DFT results

When the point defect Ag<sub>Ti</sub> in rhombohedral BaTiO<sub>3</sub> in R3m is calculated with DD-RSH-CAM, the nearest-neighbour distance d<sub>NN</sub> of Ag (neighbour: O), charge -3 is 2.28 angstrom and the magnitude of the Ag displacement from its lattice site for defect charge -3 is 0.10 angstrom.

We ran DFT-r2SCAN on the point defect Ag<sub>Zn</sub> in ordered inverse spinel Zn<sub>2</sub>SnO<sub>4</sub> in P4<sub>1</sub>22 (on the 4a site with 6 O neighbours at a mean 2.13 Å) (remark: this charge state isn't settled) and found that its nearest-neighbour distance d<sub>NN</sub> of Ag (neighbour: O), charge -1 is 2.29 angstrom and its magnitude of the Ag displacement from its lattice site for defect charge -1 is 0.15 angstrom.

We ran DFT-HSE06 on the point defect Ag<sub>i</sub> in zircon (ZrSiO<sub>4</sub>) and found that its nearest-neighbour distance d<sub>NN</sub> of Ag (neighbour: O), charge +3 is 1.92 angstrom, its nearest-neighbour distance d<sub>NN</sub> of Ag (neighbour: O), charge +2 is 2.01 angstrom, its nearest-neighbour distance d<sub>NN</sub> of Ag (neighbour: O), charge +1 is 2.13 angstrom and its nearest-neighbour distance d<sub>NN</sub> of Ag (neighbour: O), charge -1 is 2.24 angstrom.

When the point defect Ag<sub>Li</sub> in ferroelectric LiTaO<sub>3</sub> in R3c is calculated with DFT-HSE06, the nearest-neighbour distance d<sub>NN</sub> of Ag (neighbour: O), charge +1 is 2.11 angstrom, the magnitude of the Ag displacement from its lattice site for defect charge +1 is 0.03 angstrom, the nearest-neighbour distance d<sub>NN</sub> of Ag (neighbour: O), charge 0 is 2.19 angstrom and the magnitude of the Ag displacement from its lattice site for defect charge 0 is 0.47 angstrom.